Simulation summary

r2SCAN run on tetragonal Ca4ScZn5(001) surface (#123), terminated by Zn over Ca, Zn, Ca and Zn finished: workfunction = 3.85 eV
r2SCAN run on orthorhombic SrZn2AlGe(001) surface (#44), terminated by Zn over ZnAl finished: workfunction = 3.73 eV
r2SCAN run on cubic GaCr4S8(311) surface (#216), terminated by S (out of 3 S) over S, Ga and 2 Cr finished: workfunction = 5.82 eV
r2SCAN run on monoclinic La3InO3(100) surface (#12), terminated by O over In finished: workfunction = 2.96 eV
r2SCAN run on trigonal BaPtAsO6(10-10) surface (#149), terminated by a half-occupied layer of BaO2 over Pt finished: workfunction = 4.78 eV
r2SCAN run on LaCo2As2 (I4/mmm), (101) surface, ending in As over Co finished: workfunction = 4.51 eV
r2SCAN run on orthorhombic Cr2C(010) surface (#60), terminated by C over 2 Cr finished: workfunction = 4.22 eV
r2SCAN+rVV10 run on tetragonal La2AlSb4(111) surface (#115), terminated by Al over La finished: workfunction = 3.30 eV
r2SCAN run on Heusler YAu2In (Fm-3m), (111) surface, ending in half a plane of In over Au finished: workfunction = 4.34 eV
r2SCAN run on Ce5C6Br3 (C2/m), (20-1) surface, ending in C over C finished: workfunction = 4.87 eV
r2SCAN run on tetragonal Sc2RuZn2(001) surface (#139), terminated by Sc over Ru finished: workfunction = 3.23 eV
r2SCAN run on tetragonal BaAu2Sn2(112) surface (#129), terminated by AuSn over Ba2Au2Sn2 finished: workfunction = 3.69 eV